1. ordered Sn0.5Ge0.5SSe, freestanding sheet: MS2 electron affinity (EA) 5.59 eV
2. WMoSe4, sheet: PBE electron affinity (EA) 4.96 eV